Relaxed structures from a DFT study of the gas-phase protolysis SiF2(CH3)(N(CH3)2) + HF → SiF3N(CH3)2 + CH4

They can include metastable forms and fragments. Learned potentials proposed many of the starting structures.

A free molecule (3 C, 2 F, 9 H, 1 N and 1 Si atoms, singlet), relaxed in ωB97X-D3(BJ):
16
pbc="F F F"
C -0.735 -1.544 -1.161
H -0.286 -1.336 -2.143
H -0.394 -2.543 -0.83
H -1.831 -1.584 -1.293
N -0.372 -0.508 -0.206
C -0.949 -0.692 1.112
H -0.623 -1.642 1.577
H -0.661 0.129 1.782
H -2.053 -0.706 1.055
Si 0.893 0.566 -0.526
C 0.963 2.007 0.621
H 1.726 2.715 0.262
H -0.002 2.534 0.665
H 1.245 1.702 1.64
F 2.329 -0.152 -0.512
F 0.75 1.055 -2.043
